Computed values

| Crystal | System | Method | Remark | Result |
|---|---|---|---|---|
| V_O in low-density a-InGaZnO4 (5.24 g/cm³) | 168-atom model no. 2 | HSE06 (relaxed in HSE06) | a learned potential made the glass; not checked against measurements; the RPA puts such levels lower in energy | CTL (+2/0) depth from the CBM, most stable site at each charge 0.12 eV |
| vacant O site in amorphous In–Ge oxide (In:Ge = 5:1) | averaged over sites | DD-PBE0 | a learned potential made the glass; not checked against measurements; some of its traps are shallow in r2SCAN, and may ionise in a larger cell; leaves out sites that trap nothing; at some sites another trap is over 1 eV lower | (+2/0) charge transition level below the CBM -0.08 eV; E_CBM − ε(+2/0), with any energy-lowering hop made in each charge state -0.20 eV; ε(+2/0) below the CBM, with both charge states at the same site 0.07 eV |